We ran r²SCAN+D4 on In2Ga2Te2SeS (Cm, #8) and found that its harmonic average of the effective mass of holes over crystal directions is 0.258 m_0. We ran GLLB-SC on aluminum monoselenide (AlSe) (C2/m, #12) and found that its harmonic average of the effective mass of holes over crystal directions is 0.515 m_0. We ran LAK on PbSbAsO6 (P312) and found that its harmonic average of the effective mass of holes over crystal directions is 0.662 m_0 and its mixing energy relative to PbSb2O6 and PbAs2O6 in the P-31m structure is 14.60 meV/atom. When Bi3SbS4Br4 (Pm) is calculated with PBE+D3, the harmonic average of the effective mass of holes over crystal directions is 1.053 m_0. When a 2D form of aluminum chloride (AlCl3) (C2/m, #12) (1L nanosheet) is calculated with r²SCAN+D3(BJ) (remark: doubtful), the harmonic average of the effective mass of holes over crystal directions is 1.910 m_0. We ran PBE on Ti2SnGeO8 (Immm, #71) and found that its harmonic average of the effective mass of holes over crystal directions is 1.751 m_0 and its highest zone-center phonon frequency of the computed cell is 758.4 cm-1. When CuGaAsCl (Cc) is calculated with PBE+D4 (remark: doubtful: the gap is so narrow that the bands may be inverted), the harmonic average of the effective mass of holes over crystal directions is 0.262 m_0. When ZnAlInSe4 (I-4, #82) is calculated with LDA, the harmonic average of the effective mass of holes over crystal directions is 0.272 m_0, the Voigt–Reuss–Hill shear modulus is 24.02 GPa, the Hill Young's modulus EH is 60.97 GPa, the elastic stiffness coefficient c11 is 65.03 GPa, the elastic stiffness coefficient c12 is 39.60 GPa and the elastic stiffness coefficient c13 is 31.31 GPa. When HfSnS4 (Imma, #74) is calculated with PBE (remark: doubtful), the harmonic average of the effective mass of holes over crystal directions is 0.728 m_0. When a 2D form of boron nitride (BN) (P-6m2, #187) (2L) is calculated with MS2, the harmonic average of the effective mass of holes over crystal directions is 1.434 m_0. When WMo3S5Se3 (Pm) is calculated with LAK, the harmonic average of the effective mass of holes over crystal directions is 0.821 m_0. When CdMnTe2 (Pmn21, #31) is calculated with PBE (remark: not the ground state), the harmonic average of the effective mass of holes over crystal directions is 0.192 m_0, the largest local magnetic moment (spin contribution) is 4.193 μB, the Voigt–Reuss–Hill shear modulus is 11.86 GPa and the Hill Young's modulus EH is 32.26 GPa. When a 2D form of ordered In0.5Ga0.5Se is calculated with PBEsol, the harmonic average of the effective mass of holes over crystal directions is 2.700 m_0. We ran PBEsol on Ba2SrPbSn4O12 (I4/mmm, #139) (remark: doubtful) and found that its harmonic average of the effective mass of holes over crystal directions is 1.080 m_0. When a 2D form of ordered GaTe0.5Se0.5 (P63mc, #186) (4L) is calculated with r²SCAN+D3(BJ), the harmonic average of the effective mass of holes over crystal directions is 2.314 m_0. We ran PBEsol on ordered Sc0.5In0.5N (R-3m, #166) and found that its harmonic average of the effective mass of holes over crystal directions is 0.409 m_0. When Sc3InGaN5 (Cm, #8) is calculated with PBE, the harmonic average of the effective mass of holes over crystal directions is 0.482 m_0 and the mixing energy relative to Sc3In2N5 and Sc3Ga2N5 in the C2/m structure is 8.942 meV/atom. We ran LDA on Hg3Mg3Se5S (P31m, #157) (remark: doubtful: the gap is so narrow that the bands may be inverted) and found that its harmonic average of the effective mass of holes over crystal directions is 0.104 m_0. When ScGa2Al3N6 (C2/m, #12) is calculated with PBE, the harmonic average of the effective mass of holes over crystal directions is 0.543 m_0. We ran PBE+D3(BJ) on a sheet of PtS2 (P-3m1) (3 layers) (remark: doubtful) and found that its harmonic average of the effective mass of holes over crystal directions is 0.911 m_0. When HfGeSi4N8 (Pm) is calculated with GFN1-xTB (tight binding) (remark: doubtful), the harmonic average of the effective mass of holes over crystal directions is 3.684 m_0. We ran PBEsol on Sr2GaVO6 (Fm-3m, #225) (remark: doubtful) and found that its harmonic average of the effective mass of holes over crystal directions is 1.116 m_0. We ran PBE on Al2In2GaAs5 (Pm) and found that its harmonic average of the effective mass of holes over crystal directions is 0.095 m_0. When ordered InSe0.75S0.25 (Pm, #6) is calculated with PBE+D3(BJ), the harmonic average of the effective mass of holes over crystal directions is 0.132 m_0, the Voigt–Reuss–Hill shear modulus is 15.04 GPa, the Hill Young's modulus EH is 38.16 GPa and the Poisson's ratio (Voigt–Reuss–Hill average) is 0.269. We ran r2SCAN on In2Ga4P2SbAs3 (P1, #1) and found that its harmonic average of the effective mass of holes over crystal directions is 0.117 m_0 and its mixing energy relative to InGa2PAs2 and InGa2PSb2 in the Imm2 structure is 10.46 meV/atom. When a 2D form of Cd3HgCl5Br3 (Cm, #8) (1L nanosheet) is calculated with PBE+D3(BJ), the harmonic average of the effective mass of holes over crystal directions is 0.904 m_0. We ran PBE on AlInGa2Zn2O8 (C2/m, #12) (remark: doubtful) and found that its harmonic average of the effective mass of holes over crystal directions is 2.463 m_0. When MgZnH4Se2O10 (P-1, #2) is calculated with PBE (remark: doubtful), the harmonic average of the effective mass of holes over crystal directions is 2.686 m_0. We ran PBE+D3(BJ) on lead tetrafluoride (PbF4) (I4/mmm, #139) (remark: doubtful) and found that its harmonic average of the effective mass of holes over crystal directions is 3.503 m_0. When alpha-quartz germanium dioxide (P3221, #154) is calculated with MS2 (remark: doubtful), the harmonic average of the effective mass of holes over crystal directions is 4.817 m_0. When AlInGa2S6 (R3, #146) is calculated with SCAN, the harmonic average of the effective mass of holes over crystal directions is 0.629 m_0. We ran PBE+D3(BJ) on a 2D form of monoclinic indium monoselenide (1L nanosheet) and found that its harmonic average of the effective mass of holes over crystal directions is 0.702 m_0.